Computed values

[r2SCAN] 4H-Cu (P63/mmc): mass per unit volume = 9.216 g/cm^3, mean nearest-neighbour distance = 2.529 Å, lattice constant a = 2.530 Å, unit-cell edge length c = 8.259 Å, mean distance d_avg of the 12 nearest atoms from the Cu site = 2.530 Å [experiment: Cu (Fm-3m): density 8960 kg/m³ (at STP)]
[r2SCAN] HfVAl6 (P4/mmm): mass per unit volume = 5.162 g/cm^3, mean nearest-neighbour distance = 2.712 Å, lattice constant a = 3.835 Å, unit-cell edge length c = 8.557 Å, mean distance d_avg of the 12 nearest atoms from the Hf site = 2.866 Å
[r2SCAN] InGa2AlP3N (Pmm2): mass per unit volume = 4.335 g/cm^3, mean nearest-neighbour distance = 2.216 Å, lattice constant a = 3.714 Å, cell length b = 7.645 Å, unit-cell edge length c = 5.236 Å, average distance d_avg from N to the 4 nearest atoms = 2.052 Å
[r2SCAN] ordered Hf0.75Zr0.25C (Pmmm): mass per unit volume = 11.12 g/cm^3, mean nearest-neighbour distance = 2.320 Å, lattice constant a = 3.290 Å, cell length b = 4.653 Å, unit-cell edge length c = 6.582 Å, mean distance d_avg of the 6 nearest atoms from the Zr site = 2.337 Å
[PBEsol] Hf2NbRh6Zn3 (Immm): mass per unit volume = 11.88 g/cm^3, mean nearest-neighbour distance = 2.653 Å, lattice constant a = 4.373 Å, cell length b = 6.160 Å, unit-cell edge length c = 13.11 Å, average distance d_avg from Hf to the 8 nearest atoms = 2.689 Å
[PBEsol] Rh2InSn3 (Fmm2): mass per unit volume = 9.701 g/cm^3, mean nearest-neighbour distance = 2.780 Å, lattice constant a = 5.624 Å, cell length b = 9.152 Å, unit-cell edge length c = 9.002 Å, average distance d_avg from Sn to the 15 nearest atoms = 3.210 Å
[r2SCAN] LiIn2AsTe2 (I-4m2): mass per unit volume = 4.984 g/cm^3, mean nearest-neighbour distance = 2.701 Å, lattice constant a = 4.422 Å, unit-cell edge length c = 19.31 Å, mean distance d_avg of the 4 nearest atoms from the Li site = 2.739 Å
[r2SCAN] MgAgP (P4/nmm): mass per unit volume = 5.115 g/cm^3, mean nearest-neighbour distance = 2.617 Å, lattice constant a = 3.959 Å, unit-cell edge length c = 6.760 Å, mean distance d_avg of the 9 nearest atoms from the P site = 2.756 Å